| Compound | Space group | System | Theory | Impurity formation energy for a Fermi level at the center of the band gap [eV] |
|---|---|---|---|---|
| trigonal Sr2BaO3 | P-3m1, No. 164 | Na-for-Sr substitution | the study of a defect (r2SCAN, against HSE06's band edges, with one trapped carrier's self-interaction removed) | -0.25 |
| trigonal ordered Mg0.125Zn0.875O | P3m1, No. 156 | Li-for-Zn substitution | the study of a defect (r2SCAN, against HSE06's band edges, with one trapped carrier's self-interaction removed) | 0.76 |
| cubic ordered GaAs0.75P0.25 | P-43m, No. 215 | Zn-for-Ga substitution | the study of a defect (r2SCAN, against HSE06's band edges) | -0.22 |
| monoclinic ZnMg2S3 | Cc, No. 9 | Li-for-Mg substitution | the study of a defect (r2SCAN, against HSE06's band edges, with one trapped carrier's self-interaction removed) | 0.06 |
| rhombohedral HoPr3O6 | R-3, No. 148 | Ca-for-Pr substitution | the study of a defect (r2SCAN, against HSE06's band edges, with one trapped carrier's self-interaction removed) | 0.08 |
| beta-dialuminium titanium pentaoxide | Cmcm, No. 63 | Be-for-Al substitution | the study of a defect (r2SCAN, against HSE06's band edges, with one trapped carrier's self-interaction removed) | 1.53 |
| 8H-SiC | P63mc | B on Si's site | the study of a defect (r2SCAN, against HSE06's band edges, with one trapped carrier's self-interaction removed) | 1.64 |
| trigonal ordered Mg0.5Zn0.5Se0.5S0.5 | P3m1, No. 156 | Li-for-Mg substitution | the study of a defect (r2SCAN, against HSE06's band edges, with one trapped carrier's self-interaction removed) | -0.11 |
| tetragonal HfSr2O4 | P42/ncm, No. 138 | Na-for-Sr substitution | the study of a defect (r2SCAN, against HSE06's band edges, with one trapped carrier's self-interaction removed) | -0.09 |
| tetragonal Ga2Sr3O6 | I4/mmm, No. 139 | Na-for-Sr substitution | the study of a defect (r2SCAN, against HSE06's band edges, with one trapped carrier's self-interaction removed) | 0.80 |
| zinc monoxide | - | Li-for-Zn substitution | the study of a defect (r2SCAN, against HSE06's band edges, with one trapped carrier's self-interaction removed) | 0.76 |
| Ba2ErBiO6 | C2/m | K on Ba's site | the study of a defect (r2SCAN, against HSE06's band edges) | 0.51 |
| AgBSe2 | I-42d | Be on B's site | the study of a defect (r2SCAN, against HSE06's band edges) | -0.69 |